Within SevenNet-0 (machine-learned potential), Mo1 Pt1 Ru1 W1 (Ama2, No. 40) (remark: without LO-TO splitting) is found to have a highest phonon wavenumber at q = 0 (without LO–TO splitting) of 275 1/cm. Within LDA+SOC, Cu1 Rh1 Sc1 Zr1 (F4̄3m, No. 216) (+2.25% equibiaxial strain in (001)) is found to have an average DOS within approximately ±0.2 eV of the Fermi level of 0.791 states/eV per atom and a Fermi-surface average of v_F of 3.666 10⁵ m/s. Au1 Ti2 (I4/mmm, No. 139) was studied in HSE06, where its cell volume per atom equals 17 Å³/atom. Within HLE17, Cs1 I1 O6 Ti1 (P312, No. 149) ((0001) plane strained biaxially by -3%, remaining dimensions unchanged) is found to have a calculated minimum vertical band gap of 2.598 eV. Within HSE06, Au2 Nb1 (P6/mmm, No. 191) (at p = 8 GPa) is found to have a lowest optical phonon frequency at Γ (imaginary shown as negative) of 56.13 1/cm. Within rMGGAC, As1 Mg2 N3 (Cmc2₁, No. 36) is found to have a hole effective mass (harmonic mean over directions) of 1.326 m₀. ordered Ba₀.₅Sr₀.₅TaO₃ (P4/mmm, No. 123) (sheared by +3.6% between the [001] and [110] axes) was studied in r2SCAN, where its average DOS within approximately ±0.2 eV of the Fermi level equals 0.244 states/eV per atom, its E(ε) − E(0) equals 3.535 meV atom⁻¹ and its τ_shear equals 2.417 GPa. Within r2SCAN+rVV10, C2 Sr1 (P4₂/mnm, No. 136) is found to have a calculated E_gap of 2.2 eV.